Calculated properties

- RhPt [Pmmn]: rSCAN cell volume per atom 14.5 Å^3/atom
- K₂RhO₂F [#164]: r2SCAN+D3(BJ) cell volume per atom 13.7 Å^3/atom
- CuGaAl [#107]: rVV10 density of states within about 0.2 eV of the Fermi energy 0.355 states/eV per atom, mean magnitude of the group velocity on the Fermi surface 11.74 10⁵ m/s, ΔE relative to F4̄3m 94.00 meV atom⁻¹
- Ti₂V₃Fe [#166]: DFT (r2SCAN) cell volume per atom 14.0 Å^3/atom